Crystal  Symmetry  Functional  Remark  Formation enthalpy [eV/atom]
Al4AsSb3  R3m  TPSS  doubtful: it includes the strain energy of another functional's geometry  -0.19
tetragonal BaRbCl3  P4/mbm  vdW-DF-cx  doubtful: it includes the strain energy of another functional's geometry  -2.65
WRe2S2Se4  P3m1  r2SCAN+D3(BJ)  -  -0.39
monoclinic Sb2STe2  C2/m  DFT-LDA  doubtful: it includes the strain energy of another functional's geometry  0.03